Computed values

r2SCAN meta-GGA gives a Zn atom (neighbours O at 2.01, 2.06, 2.10 and 2.25 Å; H at 1.63 Å; nearest metal Zn at 3.14 Å; 1.63 Å from the defect) at an O vacancy with one H 2.1 Å away (charge -1; as H on metal; the missing O was bonded to 2 In and 2 Zn; the metals nearest to the vacant site are Zn at 1.7 Å, In at 2.0 Å, Zn at 2.3 Å, In at 2.6 Å and Zn at 2.6 Å) in amorphous In-Zn oxide (In:Zn = 1:3) (remark: not checked against measurements; a learned potential made the glass; it may ionize in a larger cell; metals trap two of the electrons, and in HSE06 such forms are almost never as stable as charge +1; without the cell's charged background, about 0.2 eV higher per unit of positive charge; with the core hole its sign may differ) an initial-state Zn 1s binding-energy shift (relative to its element's mean in the defect-free film) of 0.11 eV and an initial-state Zn 1s binding-energy shift (relative to the same atom without the defect) of -0.04 eV.
r2SCAN meta-GGA predicts that a Zn atom (with a share of the trapped electrons; neighbours O at 1.85 and 2.19 Å; nearest metal Ga at 2.41 Å; 3.82 Å from the defect) at interstitial H (charge -1; as a hydroxyl; nearest metals Zn at 2.4 Å, Ga at 2.5 Å, Ga at 2.6 Å, Zn at 2.7 Å and Ga at 3.0 Å) in amorphous GaZnO_x (Ga/Zn = 1/1) (remark: not checked against measurements; a learned potential made the glass; metals trap two of the electrons; includes a lasting rearrangement of the glass; without the cell's charged background, about 0.2 eV higher per unit of positive charge; with the core hole its sign may differ) has an initial-state Zn 1s binding-energy shift (relative to its element's mean in the defect-free film) of 0.88 eV and an initial-state Zn 1s binding-energy shift (relative to the same atom without the defect) of 0.61 eV.
r2SCAN meta-GGA predicts that a Zn atom (bonded to 4 O; 2.63 Å from the defect) at interstitial H (charge +1; as a hydroxyl; nearest metals Zn at 2.4 Å, Zn at 2.5 Å, Zn at 2.5 Å, Zn at 2.6 Å and Zn at 2.6 Å) in amorphous GaZnO_x (Ga/Zn = 1/5) (remark: not checked against measurements; a learned potential made the glass; without the cell's charged background, about 0.2 eV higher per unit of positive charge; with the core hole its sign may differ) has an initial-state Zn 1s binding-energy shift (relative to its element's mean in the defect-free film) of 0.13 eV and an initial-state Zn 1s binding-energy shift (relative to the same atom without the defect) of -0.20 eV.
r2SCAN meta-GGA predicts that a Zn atom (bonded to 4 O; 2.79 Å from the defect) at an O vacancy with one H 2.7 Å away (charge -1; as H on metal; the missing O was bonded to 2 In and 2 Zn; the metals nearest to the vacant site are In at 1.7 Å, Zn at 1.9 Å, In at 2.0 Å, Zn at 2.7 Å and Ga at 3.6 Å) in amorphous In-Ga-Zn oxide (In:Ga:Zn = 5:1:6) (remark: not checked against measurements; a learned potential made the glass; it may ionize in a larger cell; metals trap two of the electrons, and in HSE06 such forms are almost never as stable as charge +1; without the cell's charged background, about 0.2 eV higher per unit of positive charge; with the core hole its sign may differ) has an initial-state Zn 1s binding-energy shift (relative to its element's mean in the defect-free film) of 0.13 eV and an initial-state Zn 1s binding-energy shift (relative to the same atom without the defect) of -0.06 eV.